Computed values

formula	system	theory	remark	result
amorphous oxide with a metal composition of In:Ga:Zn = 3:1:1	O atom (neighbours Ga at 1.84 Å (which has 4 O), Ga at 1.86 Å (4 O), In at 2.13 Å (5 O); 2.41 Å from the defect) at an O vacancy (charge +2; the missing O was bonded to 2 In and 1 Ga; nearest metals Ga at 2.1 Å, In at 2.2 Å, In at 2.3 Å, In at 3.1 Å and Zn at 3.4 Å), 1 eV broadening, energy scale calibrated to ZnO's measured peak	r2SCAN with half a core hole	such values missed their lab check; a learned potential made the glass	O K-edge onset energy (σ = 0.25 Mb) 532.48 eV; center of mass of the O K-edge XAS spectrum between 528 and 548 eV 538.95 eV; O K-edge NEXAFS peak energy (sole peak) 536.9 eV
amorphous oxide with a metal composition of In:Ga:Zn = 5:1:6	O atom (neighbours Zn at 1.94 Å (which has 4 O), Zn at 2.08 Å (5 O), In at 2.12 Å (6 O)), defect-free, quenched sample 7, 1 eV broadening, energy scale calibrated to ZnO's measured peak	LAK with a full core hole on r2SCAN geometries	such values missed their lab check; a learned potential made the glass	O K-edge onset energy (σ = 0.25 Mb) 531.52 eV; center of mass of the O K-edge XAS spectrum between 528 and 548 eV 538.24 eV; E$_{peak}$ (O K-edge XAS, peak 1 of 4) 533.6 eV; energy of the 2nd of 4 peaks in the O K-edge XANES 537.4 eV; oxygen K-edge NEXAFS peak position (3rd peak out of 4) 539.7 eV; O K-edge XANES peak energy (peak 4 of 4) 546.9 eV
amorphous In-Ga-Zn oxide (In:Ga:Zn = 1:3:6)	O atom (neighbours Ga at 1.87 Å (which has 4 O), Ga at 1.94 Å (4 O), Zn at 2.02 Å (4 O), In at 2.28 Å (6 O)), defect-free, quenched sample 6, 1 eV broadening, energy scale calibrated to ZnO's measured peak	r2SCAN with half a core hole	such values missed their lab check; a learned potential made the glass	O K-edge onset energy (σ = 0.25 Mb) 532.76 eV; center of mass of the O K-edge XAS spectrum between 528 and 548 eV 539.18 eV; E$_{peak}$ (O K-edge XAS, peak 1 of 2) 535.0 eV; energy of the 2nd of 2 peaks in the O K-edge XANES 538.2 eV
amorphous In-Zn oxide (In:Zn = 2:1)	mean spectrum of 8 random O atoms, defect-free, quenched sample 7, 1 eV broadening, energy scale calibrated to ZnO's measured peak	r2SCAN with half a core hole	such values missed their lab check; a learned potential made the glass	O K-edge onset energy (σ = 0.25 Mb) 531.29 eV; center of mass of the O K-edge XAS spectrum between 528 and 548 eV 538.38 eV; E$_{peak}$ (O K-edge XAS, peak 1 of 2) 533.5 eV; energy of the 2nd of 2 peaks in the O K-edge XANES 537.0 eV
amorphous oxide of In and Zn in the atomic ratio 1:2	O atom (neighbours Zn at 1.95 Å (which has 4 O), Zn at 1.96 Å (4 O), Zn at 2.01 Å (4 O), In at 2.28 Å (7 O)), defect-free, quenched sample 3, 1 eV broadening, energy scale calibrated to ZnO's measured peak	r2SCAN with a full core hole	such values missed their lab check; a learned potential made the glass	O K-edge onset energy (σ = 0.25 Mb) 531.75 eV; center of mass of the O K-edge XAS spectrum between 528 and 548 eV 538.50 eV; E$_{peak}$ (O K-edge XAS, peak 1 of 3) 534.0 eV; energy of the 2nd of 3 peaks in the O K-edge XANES 538.1 eV; oxygen K-edge NEXAFS peak position (3rd peak out of 3) 543.7 eV
amorphous In$_{2}$O$_{3}$	hydroxyl's O at interstitial H (charge +1)	r2SCAN with a full core hole	such values missed their lab check; a learned potential made the glass; some sites aren't minima in HSE06; some sites include a lasting rearrangement of the glass	29-site average of the O K-shell photoabsorption threshold E$_{th}$ (0.25 Mb crossing, 1 eV smearing, calibrated to the experimental ZnO peak position) 533.21 eV; lowest O K-edge XAS onset energy among 29 sites (at a cross section of 0.25 Mb, broadened by 1 eV, aligned to the experimental ZnO peak) 532.54 eV; O K-edge XANES onset energy (maximum across 29 sites, 0.25 Mb cross-section criterion, 1 eV broadening, energy scale aligned with the measured ZnO peak) 534.00 eV; 1σ dispersion in the onset position of the oxygen K absorption edge over 29 sites 0.34 eV; mean O K-edge absorption onset over the 6 sites bonded to 2 In (cross-section threshold 0.25 Mb, 1 eV broadening, calibrated to the measured ZnO peak) 532.82 eV; mean O K-edge absorption onset over the 22 sites bonded to 3 In (cross-section threshold 0.25 Mb, 1 eV broadening, calibrated to the measured ZnO peak) 533.30 eV
amorphous In-Zn oxide (In:Zn = 1:3)	O atom (of a hydroxyl; neighbours Zn at 2.06 Å (which has 4 O), Zn at 2.07 Å (4 O), In at 2.18 Å (6 O); H at 0.979 Å; 0.98 Å from the defect) at interstitial H (charge +1; as a hydroxyl; nearest metals Zn at 2.3 Å, Zn at 2.5 Å, Zn at 2.5 Å, Zn at 2.5 Å and In at 2.6 Å), 1 eV broadening, energy scale calibrated to ZnO's measured peak	r2SCAN with half a core hole	such values missed their lab check; a learned potential made the glass	O K-edge onset energy (σ = 0.25 Mb) 533.70 eV; center of mass of the O K-edge XAS spectrum between 528 and 548 eV 539.94 eV; O K-edge NEXAFS peak energy (sole peak) 539.3 eV
amorphous oxide with a metal composition of In:Ga:Zn = 3:1:2	O atom (neighbours Zn at 1.95 Å (which has 4 O), In at 2.10 Å (5 O), In at 2.17 Å (5 O), Zn at 2.21 Å (5 O)), defect-free, quenched sample 6, 1 eV broadening, energy scale calibrated to ZnO's measured peak	LAK with a full core hole on r2SCAN geometries	such values missed their lab check; a learned potential made the glass	O K-edge onset energy (σ = 0.25 Mb) 531.69 eV; center of mass of the O K-edge XAS spectrum between 528 and 548 eV 538.33 eV; E$_{peak}$ (O K-edge XAS, peak 1 of 3) 535.0 eV; energy of the 2nd of 3 peaks in the O K-edge XANES 538.4 eV; oxygen K-edge NEXAFS peak position (3rd peak out of 3) 546.4 eV